First-principles data

compound; space group; method; calculated bandgap [eV]
KLiO; Cmce, #64; r²SCAN; 2.22